crystal & space group & functional & D$_{calc}$ [g cm⁻³] & E$_{hull}$ (compound itself excluded from the hull) [meV atom⁻¹] & cohesive energy [eV per atom] \\
\hline
ZrAuGa & F$\bar{4}$3m & r2SCAN & 9.67 & 31 & 4.63 \\